r2SCAN meta-GGA gives interstitial H near the interface of orthorhombic Hf0.5Zr0.5O2(100) on amorphous SiO2 (0.9 Å into the amorphous SiO2 from interface 1, bonded to 1 O at charge +1, bonded to 1 Si at charge -1) (remark: one site in one model; one charge is only metastable; the H stays a proton, with its electrons on the stack's own atoms; the same calculation in HSE06 missed its lab check) an ε(+1/0) above the valence band of orthorhombic-phase Hf0.5Zr0.5O2 of 4.71 eV.